* InGaZnO4 (amorphous, low density, 5.53 g/cm³), O atom (bonded to 2 In and 2 Zn at 2.05 to 2.14 Å), quenched structure 6, no defects: HSE06 on r2SCAN geometries (remark: such values missed their lab check; a learned potential made the glass) ¹⁷O quadrupolar coupling constant C_Q -3.42 MHz
* amorphous multicomponent oxide with In, Ga and Zn cations in a mole ratio of 2:1:2, O atom (bonded to 2 Ga and 1 Zn; 3.00 Å from the defect) at an O vacancy holding one H (charge +1; as H on metal; the missing O was bonded to 1 In, 1 Ga and 2 Zn; nearest metals Zn at 2.0 Å, Zn at 2.0 Å, Ga at 2.2 Å, In at 2.9 Å and Zn at 3.1 Å): HSE06 on r2SCAN geometries (remark: such values missed their lab check; a learned potential made the glass; includes a lasting rearrangement of the glass) ¹⁷O quadrupolar coupling constant C_Q 5.74 MHz
* amorphous In-Ga-Zn oxide (In:Ga:Zn = 4:2:3), O atom (bonded to 2 In and 2 Zn at 1.98 to 2.16 Å), defect-free, quenched sample 2: HSE06 on r2SCAN geometries (remark: such values missed their lab check; a learned potential made the glass) ¹⁷O quadrupolar coupling constant C_Q 2.77 MHz